AuP in Imma, negative charge carriers (e⁻)
functional: HSE06 with spin–orbit coupling
Seebeck coefficient α for a doping density of 1e+18/cm³ at 900 K: -527 μV K⁻¹
Seebeck coefficient α for a doping density of 1e+19/cm³ at 900 K: -336 μV K⁻¹
Seebeck coefficient α for a doping density of 1e+20/cm³ at 900 K: -167 μV K⁻¹

Ba2YO3F in P4/nmm, holes
functional: HSE06 with spin–orbit coupling
Seebeck coefficient α for a doping density of 1e+18/cm³ at 900 K: 814 μV K⁻¹
Seebeck coefficient α for a doping density of 1e+19/cm³ at 900 K: 616 μV K⁻¹
Seebeck coefficient α for a doping density of 1e+20/cm³ at 900 K: 418 μV K⁻¹
Seebeck coefficient α for a doping density of 1e+21/cm³ at 900 K: 228 μV K⁻¹